formula; symmetry; functional; theoretical band-gap energy [eV]
Cs2SrMgBr6; Fm-3m; PBEsol; 4.05